DFT results

Q: What does r2SCAN give for In₂Ga₃As₄Sb [R3m]?
A: The E_f is -0.36 eV/atom.

Q: What does PBE give for Zn2Zr4NiPdIn2 [Amm2]?
A: The E_f is -0.44 eV/atom.

Q: What does revPBE give for Sc₃AlInN₅ [Cmcm] (remark: doubtful: it includes the strain energy of another functional's geometry)?
A: The E_f is -1.07 eV/atom.

Q: What does PBE give for SiGe [P2₁]?
A: The E_f is 0.02 eV/atom.